formula & case & functional & remark & specific resistance added to the clean boundary's [fΩ m²] & specific resistance [fΩ m²] & mean electron reflection probability [%] & Landauer conductance per area [×10¹⁵ S/m²] \\
\hline
molybdenum substituted for silicon at the (011) twin boundary in MnP-structured NiSi & GB solute coverage = 1.51 atoms nm⁻² & PBEsol + Landauer transport & the same calculation in r2SCAN missed its lab check on pure metals' clean boundaries; the solute hardly binds there; the solute's site lies off the boundary plane; the solute changed the boundary's structure; may not be converged & 0.15 & 1.93 & 52.4 & 0.2717 \\
Sn substituting for Ti at the (113) twin boundary in C54 TiSi2 & 1.4 solute atoms per nm², with a the shortest axis and c the longest & r2SCAN + Landauer transport & this method missed its lab check on pure metals' clean boundaries; may not be converged & 0.43 & 2.10 & 55.8 & 0.2658 \\
Mn substituted on the Al site at the Al3Sc (L1₂) Σ3 (112)[1-10] symmetric tilt boundary & GB solute coverage = 1.22 atoms nm⁻² & r2SCAN + Landauer transport & this method missed its lab check on pure metals' clean boundaries; what a magnetic solute adds depends strongly on the functional; may not be converged & 0.12 & 1.90 & 51.7 & 0.2716 \\
RuAl (CsCl-type) Σ9[1-10](221) STGB with W on Ru sites & GB solute coverage = 3.75 atoms nm⁻² & LAK + Landauer transport & the same calculation in r2SCAN missed its lab check on pure metals' clean boundaries; may not be converged & 0.844 & 1.74 & 70.6 & 0.4048 \\
Si at the Σ3 (111)[1-10] symmetric tilt grain boundary in bcc W & interstitial, 1.44 solute atoms per nm² & PBEsol + spin-orbit coupling + Landauer transport & the same calculation in r2SCAN missed its lab check on pure metals' clean boundaries; the functionals differ widely on the added resistance; may not be converged & -0.13 & 1.31 & 50.9 & 0.3881 \\
Ta at the Σ5 (310)[001] symmetric tilt grain boundary in fcc Ir & substitutional solute on the Ir site, 4.28 atoms nm⁻² & r2SCAN + Landauer transport & this method missed its lab check on pure metals' clean boundaries; may not be converged & 0.2 & 0.989 & 66.9 & 0.6763 \\
N at the Σ = 19 (331)[1-10] symmetric tilt boundary in face-centered cubic Cu & interstitial segregant, 0.9 atoms/nm² of boundary & LAK + Landauer transport & the same calculation in r2SCAN missed its lab check on pure metals' clean boundaries; may not be converged & 0.108 & 0.372 & 30.0 & 0.8070 \\
Mn at the Σ9 symmetric tilt GB in bcc Mo with boundary plane (221) and tilt axis [1-10] & substitutional solute on the Mo site, 1.12 atoms nm⁻² & PBEsol + Landauer transport & the same calculation in r2SCAN missed its lab check on pure metals' clean boundaries; what a magnetic solute adds depends strongly on the functional; the functionals differ on the solute's moment; may not be converged; its magnetic state is unsure & -0.029 & 0.817 & 50.3 & 0.6155 \\
NiAl (CsCl-type) Σ9[1-10](221) STGB with Co on Ni sites & GB solute coverage = 4.06 atoms nm⁻² & PBEsol + Landauer transport & the same calculation in r2SCAN missed its lab check on pure metals' clean boundaries; a lower structure may exist; the solute hardly binds there; the solute's site lies off the boundary plane; what a magnetic solute adds depends strongly on the functional; the functionals differ on the solute's moment; may not be converged; its magnetic state is unsure & 0 & 1.06 & 53.1 & 0.4994 \\
O at the Σ5 (210)[001] symmetric tilt grain boundary in fcc Al & interstitial segregant, 1.12 atoms/nm² of boundary & r2SCAN + Landauer transport & this method missed its lab check on pure metals' clean boundaries; may not be converged & 0.061 & 0.498 & 41.3 & 0.8289 \\
phosphorus substituting for Si at the Σ3 (112)[1-10] symmetric tilt grain boundary in fluorite CoSi2 & GB solute coverage = 2.89 atoms nm⁻² & LAK + Landauer transport & the same calculation in r2SCAN missed its lab check on pure metals' clean boundaries; the solute hardly binds there; the solute's site lies off the boundary plane; may not be converged & 0.24 & 2.04 & 62.2 & 0.3048 \\
fcc Rh Σ9 (114)[1-10] symmetrical tilt grain boundary containing O & interstitial segregant, 3.26 atoms/nm² of boundary & PBEsol + Landauer transport & the same calculation in r2SCAN missed its lab check on pure metals' clean boundaries; may not be converged & 0.162 & 0.581 & 57.8 & 0.9941 \\
Zn substituting for Cu at the Σ5 (310)[001] symmetric tilt grain boundary in θ-CuAl2 & GB solute coverage = 1.1 atoms nm⁻² & PBEsol + Landauer transport & the same calculation in r2SCAN missed its lab check on pure metals' clean boundaries; may include another fault beside the boundary; the solute hardly binds there; the solute's site lies off the boundary plane; may not be converged & 0.020 & 0.467 & 30.9 & 0.6610 \\
Cl at the (11-23)[1-100] symmetric tilt grain boundary in hcp Ru & substitutional solute on the Ru site, 1.21 atoms nm⁻² & PBEsol + Landauer transport & the same calculation in r2SCAN missed its lab check on pure metals' clean boundaries; may not be converged & 0.027 & 0.675 & 53.9 & 0.7979 \\